Simulation summary

monoclinic HfO₂ (P2₁/c), Sn_Hf-Sr_Hf complex
functional: DFT-HSE06
remark: the host may rearrange around Sn_Hf–Sr_Hf(0); the host may rearrange around Sr_Hf(0)
E_bind (neutral pair from neutral constituents, > 0 is attractive): 0.43 eV

Ba3MgO (Pm-3m), (100) surface, ending in Ba2O over BaMg and, on the other side, ending in BaMg over Ba2O
functional: r2SCAN+rVV10
averaged surface energy E_surf: 0.48 J/m²
mean tensile surface stress averaged over in-plane directions: 0.7 N/m

ZnSiAsP (Cc), V_Si, at the allowed chemical potentials that minimize its formation energy
functional: r2SCAN with HSE06 band edges
remark: further charges may be stable
ΔEf(q = -4) with the Fermi energy at the VBM: 8.26 eV

Ta₄Co₅As₅ (I4̄), V_As, Wyckoff position 2c at (0, 0.5, 0.25), growth conditions giving the defect its lowest formation energy
functional: r2SCAN with HSE06 band edges
remark: further charges may be stable
energy of defect formation with the Fermi level at the gap centre: 4.16 eV

Sc₅Se₇ (C2/m), (101) facet, terminated by Se over Se, Se and Sc
functional: DFT-r2SCAN
electron work function: 4.35 eV

CuAu-ordered Ga2AsP (P-4m2), self-trapped electron
functional: DFT-r2SCAN
remark: no self-trapped carrier was found
energy gain upon self-trapping: 0.00 eV

Cr₅B₂P (I4/mcm), neutral V_P, P-rich regime
functional: DFT-r2SCAN
formation energy: 4.25 eV

Mn₄Al₁₃Si₄ (F4̄3m), (100) facet, terminated by Al over 5 Al, Al, 2 Si, 2 Mn and Al and, on the other side, terminated by 2 Si over 2 Mn
functional: DFT-r2SCAN
averaged surface energy E_surf: 1.40 J/m²
mean tensile surface stress averaged over in-plane directions: 1.6 N/m

WSeS (P-3m1), S vacancy
functional: r2SCAN+rVV10 with HSE06 band edges
ZPL energy for hole capture by the -1 charge state: 1.17 eV
Franck-Condon shift dFC for capture of a hole by a center of charge -1: 0.08 eV
free-to-bound emission peak (radiative hole capture, initial q = -1): 1.09 eV
emission bandwidth at 300 K for hole capture by a center of charge -1: 0.15 eV

tetragonal scheelite BiVO₄ (I4₁/a), Si_V, at the allowed chemical potentials that minimize its formation energy
functional: r2SCAN with HSE06 band edges
remark: further charges may be stable
ΔEf(q = +1) with the Fermi energy at the VBM: 1.37 eV
ΔEf(q = -1) with the Fermi energy at the VBM: 2.12 eV

Li2Pt(IO3)6 (P3), Pt on Li's site, site 1b at 1/3 2/3 0.45
functional: r2SCAN with HSE06 band edges
remark: further charges may be stable
number of unpaired electrons per defect of charge +3: 0.00
number of unpaired electrons per defect of charge +2: 1
number of unpaired electrons per defect of charge +1: 0.00

BiSbTe3 (R3m), Te on Sb's site
functional: r2SCAN+rVV10 with HSE06 band edges
ZPL energy for hole capture by the 0 charge state: 0.45 eV
Franck-Condon shift dFC for capture of a hole by a center of charge 0: 0.22 eV
⟨ħω⟩ (h⁺ capture, initial q = 0): 9 meV
lower bound on the HR factor for hole capture at charge 0: 23.7
classical barrier for nonradiative hole capture in charge state 0: 0.06 eV

Be2TeS (I-42d), N on Te's site
functional: r2SCAN with HSE06 band edges
(0/−) thermodynamic transition level above the valence band edge: 0.13 eV
(0/−) thermodynamic transition level below the conduction band edge: 2.86 eV

ordered CdSe₀.₈S₀.₂ (P3m1), V_Se, Wyck. 1b, frac. coords. 1/3 2/3 0.82
functional: r2SCAN+rVV10 with HSE06 band edges
remark: further charges may be stable
emission bandwidth at 300 K for hole capture by a center of charge +1: 0.37 eV

ordered AgInTe₀.₅Se₁.₅ (C2), excess electron self-trapped as a small polaron
functional: r2SCAN+rVV10
remark: no self-trapped carrier was found
energy gain upon self-trapping: 0.00 eV

NaPrTe₂ (Fd3̄m), V_Pr, at the allowed chemical potentials that minimize its formation energy
functional: r2SCAN+rVV10 with HSE06 band edges
remark: further charges may be stable
ΔEf(q = -3) with the Fermi energy at the VBM: 4.70 eV